Calculated properties

Q: What does r²SCAN ΔSCF on r²SCAN+rVV10 geometries give for an Al atom (bonded to 3 C) of gaseous triisopropylaluminium (Al(iPr)3) (isolated molecule) (remark: its lab check passed, but lacked some of these elements; its calibration, in a metal, may not carry over)?
A: The core-level Al 2p3/2 binding energy (from the vacuum level, calibrated to one measured line) is 78.66 eV.

Task: estimate the HSE result for Sn_Ga + H near the interface of amorphous Al2O3 on amorphous InGaZnO4 (6.9 Å into the amorphous InGaZnO4 from interface 1) (remark: one site in one model; shallow levels aren't counted; includes a wider rearrangement of the stack).
Answer: stable charge across the gap of amorphous InGaZnO4 2 e

Task: estimate the LAK on r²SCAN geometries result for an O atom (bonded to 1 In, 1 Ga and 2 Zn; 3.09 Å from the defect) at an O vacancy (charge 0; the missing O was bonded to 1 In, 1 Ga and 2 Zn; nearest metals Ga at 1.5 Å, Zn at 1.7 Å, In at 2.3 Å, Zn at 2.6 Å and Zn at 3.3 Å) in InGaZnO4 with an amorphous structure (remark: such values missed their lab check; a learned potential made the glass).
Answer: quadrupole coupling C_Q of ¹⁷O 2.26 MHz

Task: estimate the r²SCAN+rVV10 result for the reaction O-H* + AlCl3 → O-AlCl2* + HCl at a full inhibitor layer of (dimethylamino)trimethylsilane (bound by SiMe3(NMe2) + H* → SiC3H9* + C2H7N; 2.8 per nm²), less one molecule per cell, on amorphous SiO2 with 4.1 OH per nm² (1.45 nm² cell) (remark: one patch of a glass that a learned potential made; the slab has a lower form).
Answer: reacting H-Cl distance at the transition state 1.56 Å, reacting Al-O distance at the transition state (shorter of two) 1.84 Å, reacting Al-O distance at the transition state (longer of two) 2.00 Å, reacting O-H distance at the transition state 1.19 Å and reacting Al-Cl distance at the transition state 2.60 Å

Q: What does ωB97M-V//ωB97X-D3(BJ) give for gas-phase silyl group transfer between SiH2Cl2 and Si2H6 producing SiH3SiHCl2 and SiH4 (remark: not checked against measurements)?
A: The activation enthalpy at 298 K (from separated reactants, singlet path) is 248.4 kJ/mol.

Q: What does ωB97M-V/SMD//B3LYP-D4 give for the third transition state in the aqueous cleavage of the Si-N bond of Si(NH2)2F-NHSiH3 (a cluster model of silicon nitride) by acid hydrolysis with H3O⁺ (4 further explicit waters, etchant at 1 mol/L, associative path; at this point: H transfer)?
A: The Si-N Wiberg bond order (bond to the leaving group) is 0.61, the intrinsic atomic orbital charge on the central Si is 1.82 e and the intrinsic atomic orbital charge on the leaving N is -1.09 e.

Q: What does PBE0-D3(BJ)/SMD//B3LYP-D4 with no outer waters give for the aqueous conversion of [CeCl2(OH)(H2O)5] (dodecahedral, doublet) to [CeCl2(OH)(H2O)3] (octahedral, doublet) (balanced by liquid water) (remark: not checked against measurements)?
A: The standard Gibbs energy change at 25 °C is -1.5 kJ/mol.

Q: What does r²SCAN+rVV10 give for the etch step *Zr + *OH + HBr(g) → *Zr-Br + H2O(g) (HBr turning OH into H2O) on hydroxylated monoclinic ZrO2(-111), with 2.3 terminal OH, 2.3 bridging OH and 2.3 H2O per nm² (1.33 nm² cell)?
A: The zero-point correction to the reaction energy (from the separated reactants to the separated products) is 0.04 eV.

Task: estimate the ωB97M-V/SMD//B3LYP-D4 with 12 explicit outer waters result for [Ti(OH)4(H2O)2](aq) + C4H6O5 ⇌ [Ti(C4H3O5)(OH)(H2O)2](aq) + 3 H2O (ligand, in any protonation state: L-malate) (remark: not checked against measurements, and ωB97M-V/SMD's mean absolute error on binding constants is 1.8 log units).
Answer: log10 of the equilibrium constant at 25 °C 9.4 and standard Gibbs energy of reaction at 25 °C -53.7 kJ/mol

Q: What does GGA-PBEsol give for the band of the bend of OH bonded to Hf (mixed with the bend of OH bonded to two Al; one mode per cell) at the reacting site after the step O-HfCl3* + H2O → O-HfCl2(OH)* + HCl (earlier: HfCl4 binds at O-H and loses Cl as HCl) on hydroxyl-covered (0001) face of alpha-Al2O3 with 15.3 bridged OH groups/nm² (1.4 nm² cell) (remark: not checked against measurements; the product may have lower forms; less sure, as it couples to atoms that were held)?
A: The infrared intensity (per cell, field normal to the surface) is 0.2 km/mol.

Q: What does r²SCAN give for TaN (tantalum mononitride) [P-6m2] (WC-type structure, under a constant hydrostatic tension of 2 GPa, in tension along [0001], other stresses relaxed, stress and strain counted from the hydrostatic state) (remark: past the first instability in r2SCAN)?
A: The lowest phonon frequency (over a small supercell's wavevectors without the translations, negative if imaginary, at 17.5% tensile strain) is -6.68 THz and the lowest phonon frequency (over a small supercell's wavevectors without the translations, negative if imaginary, at 27.5% tensile strain) is -14.28 THz.

Task: estimate the r²SCAN+rVV10 result for tetragonal (P42/nmc) HfO2 with Nb on 3.12% of the cation sites and N on 1.56% of the anion sites (stress-free, one quasi-random Hf31NbO63N cell).
Answer: effective coordination number of N 2.6 and mean bond length of N 2.014 Å

Q: What does HSE06 on r²SCAN geometries give for an O atom (bonded to 1 In, 1 Ga and 1 Zn at 1.83 to 2.08 Å) (the lower in coupling of 2 such) in In-Ga-Zn oxide (amorphous, 2:1:1 metal atomic ratio) (defect-free, quenched sample 5) (remark: such values missed their lab check; a learned potential made the glass)?
A: The quadrupole coupling C_Q of ¹⁷O is 5.52 MHz.

Q: What does LAK give for Mo5As4 [I4/m] (r2SCAN structure)?
A: The product ρλ of resistivity and mean free path (constant mean free path, along a) is 39.4 ×10⁻¹⁶ Ω m², the product ρλ of resistivity and mean free path (constant mean free path, along c) is 9.60 ×10⁻¹⁶ Ω m² and the product ρλ of resistivity and mean free path (constant mean free path, from the conductivity's mean over directions) is 19.4 ×10⁻¹⁶ Ω m².

Task: estimate the r²SCAN+rVV10 result for HfO2:Sr (Pca2₁, 6.25% cation-site substitution, 3.12% of O sites vacant for charge balance) ((111) film at 0% biaxial strain, one quasi-random Hf30Sr2O62 cell).
Answer: density 10.065 g/cm³ and effective polar phonon frequency 299 cm-1

Task: estimate the GGA-PBEsol result for wurtzite GaN with Y on 16.7% of the cation sites ((0001) film at -3% biaxial strain, one quasi-random Ga40Y8N48 cell, single domain) (remark: not checked against measurements).
Answer: piezoelectric constant e33 0.65 C/m², piezoelectric constant e31 -0.71 C/m², piezoelectric constant e15 -0.56 C/m² and piezoelectric constant e31,f of a clamped film -0.96 C/m²